DFT results

r2SCAN run on barium magnesium germanide BaMgGe (space group No. 194) finished: density of states effective mass for electrons = 0.87 m₀, CB effective density of states at 300 K = 2e+19 per cm³, energy separation to the next conduction band = 0.02 eV, hole effective mass = 0.29 m₀, density-of-states mass md* for holes = 0.48 m₀, effective density of states for holes at T = 300 K = 8.2e+18 per cm³
r2SCAN+rVV10 run on C12H11NO4 (space group No. 2) finished: density of states effective mass for electrons = 5.0 m₀, CB effective density of states at 300 K = 2.8e+20 per cm³, energy separation to the next conduction band = 0.03 eV, hole effective mass = 18 m₀, density-of-states mass md* for holes = 12 m₀, effective density of states for holes at T = 300 K = 9.9e+20 per cm³
r2SCAN run on corundum-type lutetium sulfide finished: density of states effective mass for electrons = 6.2 m₀, CB effective density of states at 300 K = 3.9e+20 per cm³, energy separation to the next conduction band = 0.00 eV, hole effective mass = 1.0 m₀, density-of-states mass md* for holes = 1.2 m₀, effective density of states for holes at T = 300 K = 3.2e+19 per cm³
r2SCAN+rVV10 run on CsRbS (space group P4/nmm) finished: density of states effective mass for electrons = 0.36 m₀, CB effective density of states at 300 K = 5.5e+18 per cm³, energy separation to the next conduction band = 0.58 eV, hole effective mass = 3.4 m₀, density-of-states mass md* for holes = 8.4 m₀, effective density of states for holes at T = 300 K = 6.1e+20 per cm³
r2SCAN+rVV10 run on Rb3Tb2TmTe6 (space group C2/m) finished: density of states effective mass for electrons = 1.3 m₀, CB effective density of states at 300 K = 3.8e+19 per cm³, energy separation to the next conduction band = 0.23 eV, hole effective mass = 0.52 m₀, density-of-states mass md* for holes = 1.0 m₀, effective density of states for holes at T = 300 K = 2.7e+19 per cm³
r2SCAN run on Hg2OsF8 (space group P-1) finished: density of states effective mass for electrons = 1.5 m₀, CB effective density of states at 300 K = 4.7e+19 per cm³, ΔE to next CB (same spin) = 0.60 eV, hole effective mass = 4.3 m₀, density-of-states mass md* for holes = 7.8 m₀, effective density of states for holes at T = 300 K = 5.5e+20 per cm³
r2SCAN run on EuSbF8 (space group No. 11) finished: density of states effective mass for electrons = 18 m₀, CB effective density of states at 300 K = 1.8e+21 per cm³, ΔE to next CB (same spin) = 0.00 eV, absolute energy difference between the majority- and minority-spin conduction band edges = 3.28 eV, density-of-states mass md* for holes = 27 m₀, effective density of states for holes at T = 300 K = 3.6e+21 per cm³
r2SCAN+rVV10 run on Cs4PdP2Se8 (space group No. 14) finished: density of states effective mass for electrons = 5.9 m₀, CB effective density of states at 300 K = 3.6e+20 per cm³, energy separation to the next conduction band = 0.00 eV, hole effective mass = 2.3 m₀, density-of-states mass md* for holes = 3.1 m₀, effective density of states for holes at T = 300 K = 1.4e+20 per cm³